Simulation summary

Calculations on KRb2BiF6 (R3, No. 146) with SCAN+rVV10 (remark: doubtful: the cell and its end members may not have kept one structure) yield an E_mix (ref. Rb3BiF6 and K3BiF6, both R3) of 4.706 meV atom⁻¹.